Relaxed structures from a DFT study of a vacancy of Se next to a vacancy of Se in ZnSe (F-43m)

They can include metastable forms and reference structures, such as a clean host or a free molecule. Learned potentials proposed many of the starting structures, and made any amorphous part.

A periodic cell (Se126Zn128), relaxed in DD-r2SCAN (15.6% exact exchange):
254
Lattice="-11.328 11.328 11.328 11.328 -11.328 11.328 11.328 11.328 -11.328" pbc="T T T"
Zn 8.495 11.336 -8.496
Se 9.916 7.081 -7.081
Zn 5.659 5.662 -5.659
Zn 11.334 5.666 -5.662
Zn 16.987 5.66 -5.662
Zn 8.493 8.498 -5.669
Zn 14.155 8.495 -5.669
Zn 8.448 14.158 -5.699
Zn 5.673 16.963 -5.635
Se 7.081 7.078 -4.251
Se 9.911 9.914 -4.253
Se 9.919 4.249 -4.243
Se 15.578 4.243 -4.238
Se 12.753 7.079 -4.24
Se 4.247 9.911 -4.247
Se 7.074 12.742 -4.246
Zn 17.005 2.845 -2.808
Zn 2.83 5.657 -2.819
Zn 8.493 5.662 -2.831
Zn 14.169 5.659 -2.818
Zn 5.664 8.496 -2.833
Zn 11.323 8.494 -2.838
Zn 2.826 11.322 -2.821
Zn 8.489 11.325 -2.835
Zn 5.654 14.159 -2.831
Se 4.246 1.42 -1.416
Se 7.082 4.233 -1.424
Se 12.74 4.235 -1.422
Se 1.396 4.271 -1.385
Se 4.259 7.07 -1.417
Se 9.913 7.077 -1.418
Se 1.415 9.925 -1.403
Se 7.08 9.91 -1.413
Se 12.738 9.913 -1.42
Se 4.248 12.741 -1.413
Se 9.906 12.738 -1.41
Se 1.407 15.567 -1.405
Se 7.074 15.574 -1.414
Zn -0.002 0.02 0.004
Zn 17.003 0.022 0.007
Zn 2.827 2.844 0.001
Zn 8.505 2.791 -0.039
Zn 14.167 2.837 0.003
Zn 5.668 5.652 0.001
Zn 11.324 5.651 -0.003
Zn 2.822 8.473 -0.017
Zn 8.496 8.492 -0.002
Zn 14.139 8.482 -0.006
Zn 5.655 11.322 0.006
Zn 11.323 11.321 0.008
Zn 2.826 14.149 0.006
Zn 8.489 14.163 0.003
Zn 0.001 16.997 0.002
Zn 5.656 16.994 -0.002
Zn -0.006 5.665 0.091
Zn -0.123 11.066 0.262
Se 4.248 -1.406 1.408
Se 15.576 -1.408 1.407
Se 21.238 -1.41 1.413
Se 1.402 1.443 1.429
Se 7.072 1.419 1.407
Se 12.741 1.413 1.404
Se 18.417 1.443 1.428
Se 9.903 4.225 1.396
Se 4.218 4.279 1.428
Se 15.58 4.255 1.428
Se 7.085 7.074 1.415
Se 12.734 7.07 1.419
Se 1.33 7.187 1.449
Se 4.235 9.913 1.415
Se 9.911 9.904 1.424
Se 1.415 12.732 1.404
Se 7.079 12.742 1.418
Se -1.415 15.579 1.421
Se 4.247 15.575 1.417
Se 1.422 18.412 1.413
Se -1.475 4.436 1.602
Zn 0.01 9.327 2.001
Zn 5.66 -2.827 2.826
Zn 11.328 -2.824 2.829
Zn 16.987 -2.826 2.827
Zn 2.826 0.011 2.825
Zn 8.493 0.005 2.825
Zn 14.167 0.012 2.83
Zn 11.328 2.829 2.824
Zn -0.055 2.872 2.803
Zn 5.655 2.851 2.82
Zn 8.503 5.654 2.827
Zn 14.164 5.672 2.848
Zn 2.797 5.762 2.807
Zn 5.671 8.514 2.814
Zn 11.322 8.484 2.844
Zn 8.496 11.33 2.836
Zn 0.039 14.166 2.8
Zn 5.664 14.161 2.832
Zn -2.834 16.996 2.834
Zn 2.835 16.991 2.832
Zn 0 19.827 2.824
Zn 17.025 2.872 2.857
Zn 2.822 11.345 2.856
Zn -3.071 11.55 3.089
Zn -2.585 6.124 3.402
Se 1.33 9.879 4.141
Se 4.25 -4.245 4.249
Se 9.916 -4.247 4.247
Se 1.416 -1.412 4.244
Se 7.079 -1.414 4.246
Se 12.75 -1.413 4.245
Se 18.405 -1.413 4.245
Se -1.418 1.425 4.248
Se 4.252 1.422 4.245
Se 9.911 1.415 4.245
Se 15.582 1.432 4.246
Se 12.737 4.244 4.249
Se -4.214 4.306 4.243
Se 1.415 4.271 4.221
Se 4.263 7.092 4.237
Se -4.249 15.572 4.248
Se 7.085 4.243 4.251
Se 9.911 7.062 4.266
Se -4.179 9.81 4.257
Se 7.085 9.913 4.255
Se 12.734 9.909 4.258
Se 4.259 12.746 4.258
Se -1.38 12.758 4.257
Se 1.422 15.576 4.254
Zn -2.585 7.926 5.204
Zn 2.797 8.521 5.566
Zn 8.494 -2.833 5.66
Zn 14.163 -2.832 5.665
Zn -0.005 0.004 5.656
Zn 5.672 0.004 5.665
Zn 11.329 -0.002 5.66
Zn 16.984 0.003 5.663
Zn 2.84 2.838 5.654
Zn 8.504 2.829 5.672
Zn 14.148 2.825 5.67
Zn 11.323 5.637 5.691
Zn 5.672 5.67 5.659
Zn 8.503 8.502 5.674
Zn 14.164 8.48 5.656
Zn -0.006 11.237 5.663
Zn -5.627 11.265 5.651
Zn 5.668 11.328 5.676
Zn 2.829 14.147 5.671
Zn -2.826 14.17 5.676
Zn 8.493 14.159 5.666
Zn 0.145 5.474 5.854
Se -1.475 9.726 6.892
Se -4.214 7.085 7.022
Se 4.218 9.901 7.049
Se 12.75 -4.254 7.08
Se 7.079 -4.247 7.084
Se 4.243 -1.409 7.077
Se 9.913 -1.421 7.077
Se 1.414 1.427 7.072
Se 7.093 1.407 7.096
Se 12.735 1.405 7.089
Se -1.461 4.228 7.1
Se 9.922 4.204 7.124
Se 15.554 4.239 7.09
Se 4.253 4.251 7.077
Se 1.415 7.107 7.057
Se 7.085 7.078 7.085
Se 12.737 7.079 7.084
Se 9.903 9.932 7.103
Se -4.231 12.713 7.059
Se 1.396 12.713 7.057
Se 7.082 12.752 7.095
Se -7.078 15.566 7.086
Zn -2.795 11.204 8.376
Zn 11.327 -8.489 8.524
Zn 8.502 -5.676 8.486
Zn 5.64 -2.84 8.485
Zn 11.367 -2.8 8.49
Zn 2.823 0.004 8.493
Zn 8.54 0.013 8.508
Zn -0.005 2.818 8.51
Zn 5.672 2.832 8.496
Zn -2.88 5.699 8.498
Zn 2.84 5.674 8.49
Zn 8.504 5.657 8.499
Zn 14.148 5.659 8.503
Zn -5.63 8.471 8.456
Zn -0.055 8.525 8.456
Zn 5.655 8.509 8.478
Zn 11.328 8.504 8.499
Zn -8.489 11.325 8.491
Zn 2.827 11.327 8.485
Zn 8.505 11.367 8.537
Zn -5.651 14.136 8.483
Zn -0.001 14.132 8.489
Zn 11.324 2.759 8.569
Se 7.097 -7.058 9.943
Se 4.266 -4.255 9.939
Se 9.948 -4.256 9.898
Se 7.068 -1.397 9.91
Se 4.246 1.418 9.91
Se 7.093 4.232 9.921
Se 1.414 4.256 9.901
Se -7.074 7.082 9.896
Se -1.418 7.081 9.904
Se 4.252 7.083 9.906
Se 9.911 7.083 9.913
Se -9.915 9.924 9.916
Se -4.238 9.9 9.886
Se 1.402 9.9 9.885
Se 7.072 9.921 9.909
Se -1.432 12.681 9.85
Se 4.246 12.744 9.908
Se 9.896 -9.85 9.976
Se 9.953 1.295 10.033
Zn 8.257 -3.089 11.106
Zn 5.619 -0.016 11.344
Zn 2.823 2.835 11.324
Zn 8.54 2.821 11.315
Zn -0.005 5.672 11.324
Zn 5.672 5.663 11.324
Zn -8.489 8.498 11.317
Zn -2.833 8.496 11.32
Zn 2.826 8.503 11.318
Zn 8.493 8.504 11.323
Zn -5.653 11.321 11.306
Zn -0.002 11.324 11.308
Zn 5.701 -5.651 11.391
Zn 8.533 -8.376 11.452
Se 4.212 -1.416 12.745
Se 1.41 1.421 12.743
Se 7.068 1.419 12.725
Se -1.417 4.253 12.742
Se 4.243 4.251 12.738
Se -4.251 7.084 12.741
Se 1.416 7.084 12.74
Se 7.079 7.083 12.742
Se -1.418 9.915 12.739
Se 7.149 -4.257 12.846
Zn 5.657 -2.805 14.133
Zn 2.811 0.006 14.174
Zn -0.005 2.838 14.162
Zn 5.639 2.844 14.168
Zn -2.835 5.67 14.158
Zn 2.828 5.669 14.161
Se 4.266 -4.248 15.576
Se -1.415 1.418 15.579
Se 4.266 1.39 15.583
Se 1.425 4.241 15.577
Se -4.247 4.251 15.578
Se 4.25 7.079 15.573
Zn -0.004 0.003 17.006
Zn 2.841 2.818 16.997
Zn 0.006 5.663 16.99
Se 4.252 -1.428 18.402
Se 1.412 1.422 18.421
Se -1.409 4.244 18.407

A periodic cell (Se126Zn128, charge +4), relaxed in r2SCAN:
254
Lattice="-11.3332 11.3332 11.3332 11.3332 -11.3332 11.3332 11.3332 11.3332 -11.3332" pbc="T T T"
Zn 11.331 8.5 -8.5
Se 9.919 7.088 -7.082
Se 12.747 9.914 -7.086
Se 9.911 12.711 -7.079
Se 7.047 15.551 -7.04
Zn 11.331 5.685 -5.665
Zn 8.504 8.502 -5.671
Zn 14.156 8.493 -5.676
Zn 11.342 11.302 -5.651
Zn 8.513 14.099 -5.671
Se 7.094 7.077 -4.263
Se 4.262 9.906 -4.263
Se 9.928 4.268 -4.235
Se 15.582 4.256 -4.244
Se 12.747 7.088 -4.249
Se 9.911 9.912 -4.246
Se 7.078 12.745 -4.245
Zn 5.702 8.506 -2.861
Zn 5.655 2.842 -2.824
Zn 11.333 2.856 -2.811
Zn 8.499 5.681 -2.824
Zn 14.149 5.664 -2.844
Zn 11.325 8.496 -2.833
Zn 8.502 11.324 -2.832
Zn 5.669 14.169 -2.835
Se 4.294 7.058 -1.457
Se 9.928 1.431 -1.399
Se 15.582 1.422 -1.411
Se 7.095 4.24 -1.426
Se 12.753 4.259 -1.407
Se 9.914 7.087 -1.413
Se 1.44 9.881 -1.443
Se 7.083 9.914 -1.416
Se 12.738 9.921 -1.422
Se 9.904 12.738 -1.404
Se 4.246 12.75 -1.417
Se 7.078 15.579 -1.412
Se 4.229 18.403 -1.399
Zn 0.363 11.698 -0.365
Zn 19.803 2.757 -0.053
Zn 2.958 8.509 -0.08
Zn 5.655 0.003 0.013
Zn 11.331 0.002 0.019
Zn 2.837 2.811 -0.003
Zn 8.499 2.842 0.015
Zn 14.149 2.823 -0.002
Zn 16.916 5.621 -0.045
Zn 5.703 5.658 -0.008
Zn 11.318 5.667 0
Zn 8.507 8.503 0
Zn 14.122 8.488 -0.016
Zn 11.328 11.325 0.009
Zn 5.692 11.351 -0.018
Zn 2.878 14.217 -0.011
Zn 2.822 19.84 0.01
Se 1.508 6.931 1.264
Se 9.919 -1.416 1.421
Se 15.581 -1.416 1.421
Se 1.423 1.404 1.412
Se 7.094 1.403 1.411
Se 12.747 1.417 1.422
Se 18.405 1.409 1.421
Se -1.404 4.181 1.406
Se 4.294 4.209 1.392
Se 15.57 4.24 1.429
Se 9.914 4.253 1.421
Se 7.09 7.08 1.413
Se 12.735 7.082 1.416
Se 4.261 9.912 1.421
Se 9.913 9.915 1.418
Se 7.083 12.749 1.419
Se 4.262 15.597 1.428
Se 1.414 18.419 1.42
Se -1.414 21.245 1.416
Se 1.44 12.776 1.452
Zn 5.661 -2.833 2.834
Zn 11.331 -2.833 2.834
Zn 16.994 -2.833 2.834
Zn 2.837 -0.019 2.836
Zn 8.504 -0.005 2.836
Zn 14.156 -0.009 2.827
Zn 19.819 -0.031 2.819
Zn 5.702 2.805 2.839
Zn 11.325 2.833 2.83
Zn 16.951 2.78 2.833
Zn 2.958 5.586 2.842
Zn 8.507 5.666 2.837
Zn 14.122 5.651 2.822
Zn 1.128 8.5 2.834
Zn 5.716 8.5 2.834
Zn 11.32 8.5 2.834
Zn 8.507 11.334 2.83
Zn 2.958 11.414 2.824
Zn 5.702 14.194 2.828
Zn 0.006 14.261 2.807
Zn -2.847 17.031 2.848
Zn 2.837 17.019 2.831
Zn 0.006 2.738 2.86
Se 7.081 -1.418 4.244
Se 12.747 -1.419 4.247
Se 18.414 -1.423 4.249
Se 4.262 1.403 4.239
Se 9.911 1.421 4.246
Se 1.44 4.224 4.215
Se 7.083 4.25 4.248
Se 4.261 7.088 4.246
Se 9.913 7.085 4.249
Se 9.914 12.747 4.246
Se 4.248 -4.246 4.251
Se 15.563 1.4 4.264
Se 12.738 4.244 4.254
Se 15.538 7.078 4.255
Se 7.09 9.92 4.254
Se 12.735 9.917 4.251
Se -1.404 12.819 4.261
Se 4.294 12.79 4.275
Se 1.423 15.596 4.255
Se 1.508 10.069 4.403
Zn 8.486 -2.848 5.636
Zn 14.17 -2.831 5.648
Zn 11.342 0.016 5.635
Zn 16.988 -5.654 5.67
Zn 5.674 -0.01 5.661
Zn 17.008 -0.006 5.656
Zn 2.878 2.782 5.678
Zn 8.502 2.834 5.658
Zn 14.154 2.834 5.663
Zn 5.692 5.648 5.685
Zn 11.328 5.675 5.658
Zn 16.926 5.672 5.661
Zn 2.958 8.491 5.747
Zn 8.507 8.497 5.667
Zn 14.122 8.512 5.683
Zn 5.703 11.342 5.675
Zn 11.318 11.333 5.667
Zn -2.863 14.243 5.72
Zn 2.837 14.189 5.67
Zn 8.499 14.158 5.652
Zn 5.655 16.997 5.654
Zn -0.114 11.446 5.779
Zn 0.363 5.302 6.032
Zn -3.198 8.848 6.067
Se 9.911 -1.413 7.045
Se 12.756 -4.255 7.071
Se 7.072 -4.246 7.076
Se 4.229 -1.403 7.066
Se 1.41 1.42 7.081
Se 7.078 1.421 7.079
Se 12.743 1.414 7.087
Se -1.45 4.228 7.105
Se 4.246 4.249 7.084
Se 15.572 4.244 7.089
Se 9.904 4.262 7.072
Se -4.286 7.04 7.115
Se 1.44 7.119 7.11
Se 7.083 7.086 7.083
Se 12.738 7.079 7.089
Se 4.294 9.941 7.124
Se 9.914 9.913 7.081
Se -4.252 12.748 7.082
Se 1.423 12.764 7.097
Se 7.095 12.759 7.093
Se -1.404 9.927 7.152
Zn 8.47 -5.72 8.424
Zn 5.618 -2.833 8.447
Zn 11.339 -2.807 8.405
Zn 8.513 -0.004 8.433
Zn 14.211 0.011 8.449
Zn 14.17 -5.67 8.477
Zn 2.821 -0.004 8.501
Zn 0.001 2.791 8.542
Zn 5.669 2.831 8.503
Zn 11.334 2.875 8.458
Zn 8.502 5.675 8.499
Zn 14.154 5.67 8.499
Zn 5.702 8.494 8.528
Zn 11.325 8.504 8.5
Zn 2.837 11.337 8.523
Zn 8.499 11.318 8.491
Zn 5.655 14.158 8.491
Zn -2.821 5.671 8.567
Zn 2.878 5.655 8.551
Zn -5.715 8.5 8.553
Zn 0.006 8.474 8.595
Zn -2.863 11.387 8.577
Se 9.929 -4.261 9.848
Se 7.081 -7.081 9.919
Se 12.756 -7.097 9.903
Se 4.237 -4.238 9.906
Se 7.047 -1.374 9.885
Se 4.239 1.423 9.911
Se 9.884 1.438 9.895
Se 12.743 4.247 9.919
Se 1.41 4.252 9.913
Se 7.078 4.254 9.912
Se 4.262 7.094 9.93
Se 9.911 7.088 9.913
Se -4.261 9.912 9.925
Se 1.423 9.921 9.929
Se 7.094 9.923 9.93
Se 12.747 9.911 9.916
Se -7.084 12.744 9.911
Se 9.928 12.732 9.902
Se -1.422 7.079 9.956
Zn 8.135 -3.182 10.933
Zn 11.219 -5.779 11.221
Zn 5.593 -0.006 11.339
Zn -2.832 2.832 11.342
Zn 2.821 2.832 11.337
Zn 8.513 2.901 11.338
Zn -5.659 5.677 11.34
Zn 5.674 5.673 11.344
Zn 11.342 5.698 11.318
Zn 8.504 8.498 11.338
Zn 5.655 11.32 11.33
Zn 11.331 11.315 11.332
Zn 0.009 5.651 11.365
Zn -2.847 8.514 11.365
Zn 2.837 8.497 11.352
Se 4.205 -1.411 12.745
Se 1.405 1.422 12.746
Se 7.047 1.449 12.707
Se 4.229 4.267 12.736
Se 9.911 4.289 12.746
Se -7.085 9.913 12.749
Se 7.039 -4.233 12.767
Se -1.422 4.246 12.755
Se -4.253 7.085 12.757
Se 1.414 7.086 12.753
Se 7.081 7.09 12.752
Zn 8.135 -6.067 13.818
Zn 5.53 -2.833 14.167
Zn 2.789 0.016 14.179
Zn -0.008 2.833 14.171
Zn 5.618 2.887 14.167
Zn -2.829 5.671 14.165
Zn 2.822 5.676 14.173
Zn 8.135 0.401 14.515
Se 7.039 -1.434 15.566
Se 4.237 1.427 15.571
Se 1.414 4.249 15.578
Se -4.239 4.263 15.589
Se 7.072 4.258 15.579
Se -1.414 7.082 15.579
Se 4.248 7.082 15.58
Zn 5.583 0.045 17.045
Zn 2.816 2.844 17.002
Zn -0.002 5.665 16.981
Se 4.237 -1.429 18.427
Se 1.42 1.407 18.407
Se -1.405 4.235 18.399
Se 4.249 4.244 18.411
Zn 2.816 0.002 19.844
Zn 0 2.811 19.811

A periodic cell (Se126Zn128, charge +2), relaxed in r2SCAN:
254
Lattice="-11.3332 11.3332 11.3332 11.3332 -11.3332 11.3332 11.3332 11.3332 -11.3332" pbc="T T T"
Zn 11.324 8.497 -8.498
Se 9.913 7.087 -7.075
Se 7.081 9.911 -7.079
Se 12.748 9.915 -7.086
Se 9.918 12.715 -7.078
Se 7.067 15.563 -7.046
Zn 11.328 5.671 -5.658
Zn 8.493 8.493 -5.654
Zn 14.161 8.495 -5.671
Zn 5.665 11.319 -5.662
Zn 8.514 14.101 -5.668
Zn 11.349 11.309 -5.644
Se 4.252 4.252 -4.247
Se 15.587 4.257 -4.246
Se 7.069 7.082 -4.239
Se 12.748 7.088 -4.247
Se 9.914 9.912 -4.24
Se 7.078 12.743 -4.242
Se 4.251 15.584 -4.247
Zn 5.667 2.838 -2.83
Zn 11.328 2.854 -2.822
Zn 2.838 5.67 -2.83
Zn 8.492 5.666 -2.831
Zn 14.158 5.666 -2.84
Zn 5.649 8.493 -2.814
Zn 11.333 8.497 -2.824
Zn 8.496 11.317 -2.823
Zn 5.665 14.164 -2.828
Se 4.244 1.432 -1.411
Se 9.921 1.441 -1.39
Se 15.586 1.418 -1.413
Se 1.403 4.279 -1.401
Se 7.066 4.262 -1.408
Se 12.753 4.262 -1.408
Se 4.207 7.101 -1.387
Se 9.912 7.083 -1.417
Se 7.072 9.912 -1.41
Se 4.243 12.748 -1.416
Se 9.907 12.732 -1.397
Se 7.078 15.576 -1.404
Se 4.24 18.41 -1.404
Zn 0.193 11.555 -0.177
Zn 5.659 0.018 0.008
Zn 11.333 0.007 0.013
Zn 14.16 2.829 -0.006
Zn 19.84 2.786 -0.049
Zn 2.831 2.858 0.003
Zn 8.484 2.856 0.014
Zn 16.95 5.642 -0.04
Zn 5.643 5.678 0.007
Zn 11.327 5.676 0.002
Zn 0.06 5.751 0.022
Zn 8.497 8.497 0.002
Zn 5.658 11.328 0.005
Zn 11.338 11.322 0.017
Zn 2.85 14.19 -0.007
Zn 8.497 14.157 0.019
Zn 2.823 19.839 0.007
Zn 2.782 8.471 0.071
Se 4.248 -1.414 1.413
Se 9.916 -1.407 1.427
Se 15.59 -1.415 1.419
Se 1.419 1.418 1.411
Se 7.056 1.449 1.424
Se 12.753 1.424 1.422
Se 18.424 1.418 1.415
Se -1.363 4.217 1.371
Se 15.585 4.248 1.424
Se 4.17 4.326 1.437
Se 9.913 4.264 1.421
Se 7.074 7.087 1.416
Se 12.75 7.093 1.417
Se 4.23 9.919 1.423
Se 9.913 9.911 1.421
Se 7.074 12.741 1.422
Se -1.415 15.59 1.414
Se 4.249 15.587 1.426
Se 1.41 18.419 1.417
Se 1.168 7.312 1.519
Se 1.435 12.773 1.457
Zn -0.361 9.503 2.279
Zn -2.373 11.05 2.638
Zn 5.658 -2.83 2.832
Zn 2.83 -0.006 2.83
Zn 8.486 0.022 2.826
Zn 14.164 -0.006 2.825
Zn 19.825 -0.028 2.822
Zn 11.329 2.845 2.827
Zn 16.969 2.79 2.831
Zn 5.625 2.886 2.821
Zn 8.494 5.679 2.833
Zn 14.148 5.667 2.824
Zn 2.73 5.835 2.786
Zn 5.672 8.516 2.826
Zn 11.33 8.505 2.842
Zn 8.498 11.328 2.837
Zn 5.662 14.158 2.837
Zn -2.828 17.007 2.836
Zn 2.826 17.009 2.835
Zn -0.008 2.774 2.852
Zn 2.837 11.304 2.885
Zn -0.019 14.2 2.862
Se 4.248 -4.247 4.249
Se 7.08 -1.41 4.238
Se 12.753 -1.42 4.242
Se 4.251 1.42 4.235
Se 9.91 1.432 4.24
Se 1.423 4.256 4.207
Se 7.067 4.265 4.244
Se 4.232 7.103 4.235
Se -4.144 9.939 4.162
Se 1.309 9.902 4.194
Se -1.413 12.735 4.226
Se 9.918 12.744 4.247
Se -4.236 15.573 4.244
Se 7.08 15.578 4.248
Se 15.574 1.404 4.262
Se 12.75 4.256 4.251
Se 9.914 7.087 4.251
Se 15.568 7.093 4.252
Se 7.078 9.919 4.255
Se 4.241 12.752 4.262
Se 1.42 15.594 4.26
Zn 8.494 -2.841 5.633
Zn 11.341 0.017 5.632
Zn 2.811 8.532 5.596
Zn -5.629 11.352 5.63
Zn 0.051 11.405 5.639
Zn 14.171 -2.84 5.651
Zn 5.671 0.005 5.655
Zn 2.861 2.817 5.66
Zn 8.491 2.846 5.652
Zn 14.161 2.839 5.663
Zn 5.654 5.676 5.66
Zn 11.33 5.676 5.664
Zn 16.951 5.689 5.667
Zn 8.495 8.499 5.667
Zn 5.659 11.331 5.671
Zn -2.828 14.158 5.654
Zn 2.833 14.176 5.677
Zn 8.495 14.153 5.654
Zn -5.66 16.991 5.663
Zn 5.661 16.996 5.654
Zn 0.342 5.319 6.027
Zn -3.162 8.85 6.022
Se 9.915 -1.409 7.039
Se 12.753 -4.251 7.076
Se 7.084 -4.248 7.069
Se 4.243 -1.404 7.07
Se 15.576 -1.425 7.086
Se 1.424 1.424 7.087
Se 7.081 1.425 7.077
Se 12.745 1.419 7.078
Se -1.451 4.221 7.122
Se 4.245 4.254 7.085
Se 9.907 4.257 7.075
Se -4.26 7.054 7.118
Se 1.432 7.124 7.108
Se 7.072 7.082 7.08
Se 12.751 7.087 7.084
Se -7.046 9.926 7.063
Se 4.217 9.912 7.065
Se 9.918 9.914 7.077
Se -1.368 9.958 7.111
Se -4.238 12.747 7.085
Se 7.08 12.748 7.082
Se 1.425 12.77 7.11
Se -1.423 15.579 7.082
Zn 8.491 -5.703 8.443
Zn 11.333 -2.802 8.434
Zn 8.518 -0.001 8.446
Zn 11.345 -8.492 8.498
Zn 5.646 -2.834 8.457
Zn 2.846 0.002 8.514
Zn 14.174 0.008 8.483
Zn 5.67 2.836 8.508
Zn 11.335 2.856 8.475
Zn 2.867 5.671 8.537
Zn 8.493 5.669 8.502
Zn 14.159 5.671 8.5
Zn -5.699 8.512 8.544
Zn 5.653 8.503 8.485
Zn 11.331 8.505 8.499
Zn -8.482 11.342 8.491
Zn 2.836 11.334 8.506
Zn 8.495 11.32 8.485
Zn -2.825 11.372 8.543
Zn 5.66 14.16 8.492
Zn 0.011 2.789 8.552
Zn -2.819 5.675 8.577
Zn -0.018 8.498 8.563
Se 7.09 -7.082 9.914
Se 9.945 -4.268 9.86
Se 4.248 -4.236 9.907
Se 1.422 -1.412 9.919
Se 7.072 -1.389 9.889
Se 12.739 -1.431 9.916
Se 4.277 1.407 9.934
Se 9.893 1.427 9.902
Se 1.429 4.244 9.925
Se 7.093 4.236 9.927
Se 12.745 4.25 9.915
Se 4.266 7.086 9.935
Se 9.914 7.086 9.909
Se -9.903 9.919 9.902
Se -4.249 9.926 9.925
Se 1.421 9.919 9.931
Se 7.075 9.916 9.905
Se 9.932 12.732 9.893
Se -1.412 7.083 9.962
Zn 8.258 -3.096 11.027
Zn 2.83 -2.826 11.337
Zn 2.858 2.826 11.347
Zn -5.668 5.669 11.347
Zn 5.68 5.654 11.347
Zn 11.328 5.677 11.329
Zn 2.838 8.496 11.347
Zn 8.493 8.498 11.323
Zn -11.324 11.322 11.326
Zn 5.667 11.327 11.327
Zn 5.698 0.03 11.384
Zn 8.482 2.827 11.373
Zn 0.021 5.649 11.364
Zn -2.846 8.517 11.363
Se 9.918 9.913 12.738
Se 7.063 -4.231 12.766
Se 4.265 -1.415 12.753
Se 7.257 1.264 12.8
Se 1.425 1.414 12.75
Se -1.415 4.239 12.757
Se 4.312 4.195 12.764
Se -4.253 7.082 12.758
Se 1.441 7.065 12.763
Se 7.089 7.084 12.75
Zn 8.182 -6.057 13.812
Zn 5.629 -2.792 14.228
Zn 2.834 0 14.17
Zn 5.775 2.749 14.151
Zn 0.006 2.824 14.172
Zn 2.875 5.63 14.163
Zn -2.835 5.658 14.166
Zn 0.006 8.491 14.16
Zn 5.669 8.494 14.166
Se 1.419 -1.41 15.587
Se 4.278 1.409 15.566
Se 1.434 4.239 15.578
Se -1.412 7.075 15.573
Se 4.259 7.074 15.58
Zn 2.821 -2.813 17.018
Zn 0.001 0.007 17.005
Zn 2.854 2.83 16.994
Zn 0.012 5.662 16.982
Se 1.431 1.423 18.414
Se -1.405 4.236 18.395
